Computed values

Calculations on C7H15NO10Zn (No. 2) with r²SCAN+rVV10 yield a hole mass 4° off [110] of 7.5 m_e and an effective mass of holes at 13° to the ab-plane normal of 23 m_e.

With r²SCAN+U, we obtain for CoCrF6 (No. 2) a valence-band hole effective mass at an angle of 14° to c of 4.9 m_e, a hole mass 15° off [1−10] of 10 m_e and a hole mass 8° off [11−1] of 31 m_e.